Calculated properties

1. (10-10) B8 MgTe surface, 18.3 Å thick: HSEsol electron affinity 4.36 eV
2. InSb2S4Cl in C2/m, sheet, 2 layers: PBE+D3(BJ) electron affinity 4.28 eV
3. (1 0 0) GaAl<sub>2</sub>As<sub>3</sub> surface in I-4m2, no. 119, 6.0 Å thick: r2SCAN meta-GGA electron affinity 4.98 eV
4. ZnCdO2 in P4/mmm, (110) surface, 6.8 Å film: r2SCAN+D4 electron affinity 4.36 eV
5. Cu2GaBSe4 in I-4, (100) surface, 10.8 Å film: DFT-LDA electron affinity 5.26 eV
6. (1 1 0) ordered Hf<sub>0.5</sub>Zr<sub>0.5</sub>O<sub>2</sub> surface in I4<sub>1</sub>/a, no. 88, 7.1 Å thick: r2SCAN meta-GGA electron affinity 2.02 eV
7. (0 0 1) rock-salt TlBr surface, 6.8 Å thick: optB88-vdW electron affinity 2.54 eV
8. 4H-SnSe<sub>2</sub> in P6<sub>3</sub>mc, no. 186, nanosheet, 1 monolayer: PBE+D3(BJ) electron affinity 5.18 eV [experimental value: SnSe2 (P-3m1): electron affinity 5.18 eV (n-type)]
9. (11-20) ordered Cd<sub>0.5</sub>Zn<sub>0.5</sub>Se surface in R3m, no. 160, 12.6 Å thick: r2SCAN meta-GGA electron affinity 4.23 eV
10. (1 0 0) In<sub>2</sub>AlSb<sub>2</sub>As surface in Imm2, no. 44, 4.4 Å thick: GGA-PBE electron affinity 3.64 eV
11. PbSnO<sub>2</sub> in P4/nmm, no. 129, nanosheet, 1 monolayer: PBE0@PBE (remark: doubtful) electron affinity 1.28 eV
12. wurtzite AlN in P63mc, (10-10) surface, 8.1 Å film: DFT-LDA electron affinity 3.23 eV [experimental value: AlN (wurtzite, P63mc): electron affinity 1.9 eV (298 K)]
13. Sn4Se5S3 in Cm, sheet, 3 layers: r2SCAN+D3(BJ)-ATM (remark: doubtful) electron affinity 5.25 eV
14. Bi2Sb2Se3Te3 in Pm, sheet, 1 layer: PBE+D3(BJ) (remark: doubtful) electron affinity 4.73 eV
15. CdPO<sub>3</sub>, nanosheet: rSCAN electron affinity 5.85 eV
16. (0 1 0) Sb<sub>2</sub>SeTe<sub>2</sub> surface in Cm, no. 8, 8.4 Å thick: GGA-PBE electron affinity 4.02 eV
17. GeTiO3 in R-3, sheet, 1 layer: DFT-LDA electron affinity 4.18 eV
18. (11-20) Cu<sub>2</sub>InScO<sub>4</sub> surface in P-3m1, no. 164, 4.9 Å thick: r2SCAN meta-GGA electron affinity 3.63 eV
19. (11-20) Sn<sub>2</sub>GeSeTe<sub>2</sub> surface in P3m1, no. 156, 6.5 Å thick: GGA-PBEsol electron affinity 4.13 eV
20. (11-20) PbSnSSe surface in R3m, no. 160, 6.3 Å thick: WC electron affinity 3.94 eV
21. PbO in P4/nmm, sheet, 3 layers: rVV10 electron affinity 2.83 eV
22. (1 0 0) SrAgSeF surface in P4/nmm, no. 129, 8.4 Å thick: HSE06@PBE electron affinity 2.73 eV
23. (1 0 0) InGa<sub>2</sub>As<sub>3</sub> surface in Imm2, no. 44, 4.1 Å thick: HSEsol electron affinity 3.44 eV
24. (10-10) BaCl<sub>2</sub> surface in P-62m, no. 189, 20.8 Å thick: GGA-PBEsol electron affinity 2.35 eV